We ran PBE+D3(BJ) on a sheet of CdZnCl4 (C2/m) (2 layers) and found that its E_vac − E_CBM is 3.9 eV.